Task: estimate the rSCAN result for Sr4Pd3PtAs4 in C2 (remark: doubtful: it includes the strain energy of another functional's geometry).
Answer: E_mix (ref. SrPtAs and SrPdAs, both I41md) -1.666 meV per atom